compound & system & theory & remark & mean cation Bader charge Q_B in cation layer 1 from the surface, averaged over the upper and lower faces [e] & mean cation Bader charge Q_B in cation layer 2 from the surface, averaged over the upper and lower faces [e] & mean cation Bader charge Q_B in cation layer 3 from the surface, averaged over the upper and lower faces [e] \\
\hline
T-phase (P42/nmc) HfO2 (110) film with 6 layers of metal ions and vacuum on both sides & indexed on a 3.6 × 3.6 × 5.2 Å cell, in-plane lattice relaxed, with areas as cut, bare, held to its symmetry & r²SCAN+rVV10 & not checked against measurements; keeps its phase only while its symmetry is held & 2.59 & 2.66 & 2.67 \\